Calculated properties

a single Nb adatom on Ir(111) / RPBE (remark: the same calculation in r2SCAN+rVV10 missed its lab check on barriers) / ΔE_hop, easy direction: 0.485 eV
H-capped 4H-SiC(11-20), reaction SiH2Cl2(g) + H* → SiH2Cl* + HCl(g) (exchange with a surface group; the molecule's Si atom gives one of its own H atoms to the leaving group, and takes the surface's) at a surface Si atom, A_cell = 1.07 nm² / r²SCAN+rVV10 / Δμ⊥ per cell after the step vs. the surface before it (positive outward, any gas product removed): -0.21 e Å
Si dangling bond bonded to two O atoms and one Si atom near the interface between SiO2 and Si(001) in model 2, 0.9 Å into the amorphous SiO2 from interface 1, total charge 0, reaction: Si-Cl + H2O → Si-OH + HCl / r²SCAN + harmonic transition-state theory (remark: one path at one site in one model; only H's modes are counted, with one too many at the saddle; no tunnelling; not checked against measurements) / forward H/D kinetic isotope effect at 125 °C: 1.6 / forward H/D kinetic isotope effect at 400 °C: 1.4 / hydrogen-to-deuterium isotope effect on the backward reaction rate at 125 °C: 0.7 / hydrogen-to-deuterium isotope effect on the backward reaction rate at 400 °C: 0.9
zincite (ZnO), interstitial nitrogen atom (N_{i}), charge 0, spin 1/2, about Cs symmetry, nucleus: O with 4 Zn at 1.96 to 1.97 Å, 3.21 Å from the atom with the most spin, mean of 2 alike / HSE / principal component of A(¹⁷O) with the smallest absolute value: -1.26 MHz / ¹⁷O principal hyperfine coupling constant (middle by magnitude): -1.42 MHz / ¹⁷O principal hyperfine coupling constant (largest in magnitude): -4.06 MHz / core-polarization contribution to the ¹⁷O isotropic hyperfine coupling constant: 0.51 MHz
cubic Nb [Im-3m, no. 229], interstitial chlorine atom (Cl_{i}), preferred site, Cl with 6 Nb nearest neighbors, HCl as Cl source and H2 as by-product / PBEsol on rescaled r²SCAN geometries (remark: not checked against measurements) / dissolution energy neglecting zero-point vibrations: 1.77 eV / solution energy including r2SCAN zero-point energy: 1.79 eV
bimolecular gas-phase abstraction step NH2 + Ta(CH3)3Cl2 → NH3 + Ta(CH2)(CH3)2Cl2 / PBE0-D3(BJ)//ωB97X-D3(BJ) (remark: the same calculation in ωB97M-V missed its lab check on activation energies) / ΔH‡(298 K) relative to separated reactants on the doublet surface: 10.8 kJ mol⁻¹
clean silicon (111) surface with its 2×2 adatom–rest-atom reconstruction, Mo atom (in ClMoO2; bonded to 2 O and Cl, and to Si of the surface) of reacted MoO2Cl2 (split into ClMoO2 (on Si) and Cl (on Si)), coverage 0.65 × 10¹⁴ cm⁻² / r²SCAN+rVV10 (remark: the real surface's full reconstruction is left out; other products may be lower) / min. Mo-O bond distance: 1.91 angstrom / max. Mo-O bond distance: 1.94 angstrom / molybdenum–chlorine bond length: 2.27 angstrom / adsorbate–surface Mo–Si bond length: 2.47 angstrom / z coordinate relative to the highest non-hydrogen atom of the slab without adsorbate: 1.0 angstrom
the reactant complex of the gas-phase ligand exchange InF3 + SiH2Cl2 → InHF2 + SiHCl2F, singlet / r²SCAN-D4//ωB97X-D3(BJ) (remark: not checked against measurements) / relative enthalpy at 298 K (vs. separated reactants): -60.6 kJ mol⁻¹
InF3(01-12), ligand transfer F* + AlCl(CH3)2 → CH3* + AlFCl(CH3), which hands CH3 to a top In atom (originally bonded to 6 F), 1.17 nm² cell / ωB97M-V//r²SCAN+rVV10 (remark: r2SCAN+rVV10 missed its lab check on barriers; a more strongly bound state lies off this path) / overall energy barrier, desorption included (largest energy rise from any state to any later state): 1.78 eV
aqueous conversion of [WO(C4H4O6)(OH)(H2O)] (distorted square pyramidal, doublet, ligand bound by 1 alcohol O and 1 carboxyl O, protonated at alcohol O and carboxyl O) to [W(C4H4O6)(OH)3(H2O)] (octahedral, doublet, ligand bound by 1 alcohol O and 1 carboxyl O, protonated at alcohol O and carboxyl O), balanced by liquid water; ligand, in any protonation state: L-tartrate / ωB97M-V/SMD//B3LYP-D4 with no outer waters (remark: not checked against measurements) / standard Gibbs energy change (ΔG°, 25 °C): 18.6 kJ mol⁻¹
corundum (Al2O3), aluminum-site lanthanum adjacent to aluminum-site lanthanum (LaAl–LaAl), charge -1, spin 1/2, about C1 symmetry, nucleus: La with 10 O at 2.18 to 3.04 Å, part of the defect and with the most spin / DD-PBE0 on HSE06 geometries / integrated spin magnetization in the atom's Voronoi volume: 0.301 electrons
amorphous indium zinc oxide with an atomic In:Zn ratio of 2:1, H atom (of a hydroxyl; nearest O at 0.974 and 1.84 Å; its O has Zn at 1.91 Å (which has 4 O), In at 2.29 Å (6 O)) at an O vacancy holding two H (charge +2; as one H on metal and a hydroxyl; the missing O was bonded to 4 In; nearest metals In at 2.1 Å, In at 2.3 Å, In at 2.3 Å, In at 2.7 Å and Zn at 3.7 Å) / LAK on r²SCAN geometries (remark: such values missed their lab check, which had only other elements; a learned potential made the glass) / ²H quadrupole coupling C_Q (eQV_zz/h): 0.260 MHz / asymmetry parameter of the nuclear quadrupole interaction: 0.08
monolayer In2Se2Te in the α-In2Se3 structure with atomic sequence Se–In–Se–In–Te from bottom to top, polar structure (tetrahedral metal below), homogeneous polarization reversal with the lattice held fixed / HSE06 on r²SCAN+rVV10 geometries (remark: not checked against measurements; not at this method's own saddle) / switching barrier from the polar form: 122.17 meV per 5-atom cell
reaction RhCp(CO)2* → Rh(CO)2* + (Cp)* on Rh(211) precovered with 7.9 NH per nm², slab cell with a surface area of 1.78 nm² / harmonic transition-state theory on optB88-vdW//rev-vdW-DF2 (remark: the same calculation in rev-vdW-DF2 missed its lab check on clean surfaces' barriers; may be too fast, as any rise to the separated fragments isn't counted) / log10 of the reactive sticking probability at 300 °C, assuming no blocking by the layer: 0.0
adsorbate-free Ag(111) surface, ordered monolayer of the sulfonic acid C10H5F17O3S (R-SO3H → RSO3* + ½ H2, R = 1H,1H,2H,2H-perfluorodecyl), Γ = 3.47 molecules nm⁻², 1/cell / optB88-vdW on rev-vdW-DF2 geometries (remark: this kind of calculation missed its lab check; such changes were mostly too negative; noisy by about 0.05 eV) / work function change upon coating: 0.99 eV
hydroxylated monoclinic HfO2(-111), with 2.3 terminal OH and 2.3 bridging OH per nm², O atom (in C6H15O3Ti; bonded to H and Ti, and to Hf of the surface) of the adsorbed product of the step O-Ti(OiPr)3* + H2O → O-Ti(OH)(OiPr)2* + iPrOH (earlier: Ti(OiPr)4 binds at O-H and loses OiPr as iPrOH), coverage 0.76 per nm² / r²SCAN on r²SCAN+rVV10 geometries (remark: the product may have lower forms) / ground-state q_Bader(O): -1.26 e / final-state partial charge on O from Bader analysis, including the charge of the core hole: -0.81 e / core-hole-induced increase in the adsorbate's Bader electron count (overestimates CT): 0.23
cubic ordered Mg0.25Zn0.75Se [P-43m, no. 215], zinc-site scandium (ScZn), alloy with ordered site occupancies / r²SCAN / scandium Bader net charge at a total defect charge of +1: 1.80 e
2H-AlN, aluminum-site gallium adjacent to a nitrogen-site vacancy (GaAl–VN), spin magnetic moments of 0 and 1 μB in charge states -1 and -2, respectively, metastable in charge state -1 / HISS (remark: a lower electronic state was found; such values missed their lab check) / PL band width W(0 K) for hole capture by the -2 state: 0.48 eV
β-Si3N4(0001) covered with NH2 (6.0 nm⁻²) and NH (6.0 nm⁻²), band of the Si-N stretch of NH2 bonded to Hf and Si (4 modes per cell) at the reacting site after the step N-H* + HfCl4 → N-HfCl3* + HCl, 1.5 nm² per periodic cell / r²SCAN+rVV10 (remark: not checked against measurements; the product may have lower forms) / IR intensity per cell from the dynamic dipole normal to the surface: 180 km/mol
dangling bond on a Si atom bound to one other Si and two O atoms in the vicinity of the SiO2 interface on (110) Si0.75Ge0.25 pseudomorphic to Si, 1.4 Å into the amorphous SiO2 from interface 1, total charge 0, reaction: Si-H + NH3 → Si-NH2 + H2 / r²SCAN+rVV10 (remark: one path at one site in one model; an end point may not be fully relaxed; not checked against measurements) / reaction energy: -0.03 eV
HI* dissociation into H* and I* on O-precovered, Si-terminated tetragonal WSi2(112) (14.5 O/nm²), slab cell with a surface area of 1.24 nm² / RPBE//rev-vdW-DF2 (remark: the layer has a lower arrangement that the search missed; the barrier may be too high, as the path starts above the reactants' lowest state; the surface itself rearranges; the layer rearranges into a higher form than its reference, and a lower one may exist; may include a further rebuilding of the surface) / ETS − E(gas-phase reactant): 2.34 eV
cubic CoSi [P213, no. 198], N atoms randomly occupying interstitial sites, c = 3.1/100 per lattice site, FM starting guess / GGA-PBEsol / mean absolute local magnetic moment: 0.00 Bohr magnetons / largest local magnetic moment magnitude: 0.00 Bohr magnetons
beryllium-doped wurtzite ZnO (8.33% of cation sites), biaxially strained (-1%) (0001) film, single Zn44Be4O48 SQS, coherent polarization reversal through the layered hexagonal phase / GGA-PBEsol (remark: not checked against measurements) / activation barrier for ferroelectric switching: 278.8 meV per formula unit / energy of the switched state referenced to the as-built state, dopants staying on the same sites: 0.0 meV per formula unit / ½ΔP on switching, c-axis component: 92.3 μC cm⁻²
amorphous In-Ga oxide (In:Ga = 1:2), O atom (bonded to 1 In and 2 Ga; 3.59 Å from the defect) at an O vacancy (charge 0; the missing O was bonded to 2 In and 1 Ga; nearest metals In at 1.6 Å, Ga at 1.8 Å, In at 2.7 Å, Ga at 3.0 Å and Ga at 3.3 Å) / r²SCAN (remark: such values missed their lab check; a learned potential made the glass) / ¹⁷O quadrupolar coupling constant C_Q: -3.35 MHz / asymmetry parameter of the nuclear quadrupole interaction: 0.81